First-principles data

r2SCAN+U predicts that EuNpO3 (#62) has a neptunium 5f occupation number per atom of 3.8, a Np 5f-band center vs. VBM (occupied states) of -2.44 eV, an oxygen 2p occupation number per atom of 4.7 and an O 2p-band center vs. VBM (occupied states) of -4.94 eV.